monoclinic CoPdNi2Si8 (space group Cm, #8), at 3 GPa / DFT (PBEsol) / mean atomic volume 13.2 Å³ per atom
NbW (space group Cmmm), -0.75% uniaxial strain along [010] / DFT (PBEsol) / mean atomic volume 16.4 Å³ per atom
K3SbTe4 (space group R3c) / MACE-MPA-0 (machine-learned potential) (remark: doubtful) / mean atomic volume 41.7 Å³ per atom
tetragonal SnGe2S3 (space group P4/mmm, #123) / DFT (PBEsol) / mean atomic volume 20.7 Å³ per atom
trigonal Hg3SeTe2 (space group P3m1, #156) / DFT (PBEsol) / mean atomic volume 32.7 Å³ per atom
orthorhombic Ge2BiSb3Se8 (space group C222, #21) / DFT (PBE) / mean atomic volume 27.0 Å³ per atom
tetragonal HfZr2N3 (space group I4/mmm, #139) / DFT (PBEsol) / mean atomic volume 11.7 Å³ per atom
orthorhombic Ga3N2As (space group Imm2, #44) / MACE-MPA-0 (machine-learned potential) / mean atomic volume 15.0 Å³ per atom
MgMnTe2 (space group R3m) / DFT (PBEsol) (remark: not the ground state) / mean atomic volume 32.3 Å³ per atom
orthorhombic La2InAl2Sb (space group Imm2, #44), -2% biaxial strain in the (001) plane / PET-OMat-S (machine-learned potential) / mean atomic volume 26.6 Å³ per atom
rhombohedral InGa3NSb3 (space group R3m, #160) / DFT (PBE) / mean atomic volume 25.7 Å³ per atom
tetragonal Sr2AgInO4 (space group P4/mmm, #123) / DFT (PBE) / mean atomic volume 18.1 Å³ per atom
tetragonal RuAl2 (space group I4/mmm, #139) / DFT (PBEsol) / mean atomic volume 13.8 Å³ per atom
hexagonal TaNbC2 (space group P-6m2, #187) / DFT (PBEsol) / mean atomic volume 12.9 Å³ per atom
monoclinic Li2ScTaS4 (space group P2/m, #10) / DFT (PBE) / mean atomic volume 16.9 Å³ per atom
B2 WMo (space group Pm-3m, #221), +1.5% biaxial strain in the (001) plane / EAM (force field) / mean atomic volume 16.2 Å³ per atom